Calculated properties

crystal & system & functional & remark & momentum-transfer cross section (at 100 eV) [Å²] & momentum-transfer cross section (at 300 eV) [Å²] & momentum-transfer cross section (at 1000 eV) [Å²] & momentum-transfer cross section (at 3000 eV) [Å²] \\
\hline
two-atom system of uncharged Ag and Re in free space & lowest electronic state found, classical scattering, repulsive part of the potential, vs. center-of-mass energy & scalar-relativistic LDA & not checked against measurements & 5.10 & 3.38 & 2.00 & 1.14 \\